crystal, system, theory, remark, "energy released on binding a free H atom, with the defect in charge state -2 both before and after [eV]", "energy required to remove the H atom to a free atom, with the Fermi level at the CBM of amorphous InGaZnO4 [eV]"
a Ga vacancy with added H near the interface of amorphous HfO2 on amorphous InGaZnO4, 1.0 Å into the amorphous InGaZnO4 from interface 1, HISS, one site in one model; the defect moves or rebonds away from this site; not checked against measurements, 5.26, 4.07